First-principles data

[rev-vdW-DF2//r2SCAN+rVV10] a-Al₂O₃ slab with 7.2 surface OH per nm², (cyclopentadienyl)indium adsorbed on a full inhibitor layer of aniline (bound by aniline + OH* → C6H6N* + H2O; 4.5 per nm²), less one molecule per cell,, slab cell with a surface area of 1.11 nm² (remark: not checked against measurements; one patch of a glass that a learned potential made; the slab has a lower form): molecular adsorption energy (negative if bound) = -0.39 eV
[r2SCAN+rVV10] bare Cu(111) surface, bis(ethylcyclopentadienyl)ruthenium adsorbed on a full inhibitor layer of butyltrihydroxysilane (bound by Si(nBu)(OH)3 → SiC4H11O3* + ½ H2; 5.4 per nm²), less one molecule per cell,, slab cell with a surface area of 1.48 nm² (remark: not checked against measurements; the reference layer relaxed to a lower form): molecular adsorption energy (negative if bound) = -0.56 eV
[rev-vdW-DF2//r2SCAN+rVV10] (2×1) oxygen-covered W(110) surface (½ ML in threefold sites), MoO2Cl2 adsorbed on a full inhibitor layer of (dimethylamino)trimethylsilane (bound by SiMe3(NMe2) → SiC3H9* + C2H6N*; 1.2 per nm²), slab cell with a surface area of 1.70 nm² (remark: not checked against measurements): molecular adsorption energy (negative if bound) = -1.72 eV
[r2SCAN+rVV10] bare TiN(100), tris(methylcyclopentadienyl)yttrium adsorbed on a full inhibitor layer of aniline (bound by aniline → C6H6N* + ½ H2; 4.5 per nm²), less one molecule per cell,, 1.78 nm² cell (remark: not checked against measurements): molecular adsorption energy (negative if bound) = -0.81 eV